Crystal & Functional & Shortest C-Ru distance (adsorbate C, surface Ru) [Å] & Shortest H-Ru distance (adsorbate H, surface Ru) [Å] & Maximum C-C bond length within the adsorbate [Å] \\
\hline
cyclo-[C(CH(CH$_{3}$)$_{2}$)CHCH$_{2}$C(CH$_{3}$)CHCH] on Ru(10$\bar{1}$5) & rev-vdW-DF2 & 2.14 & 2.01 & 1.54 \\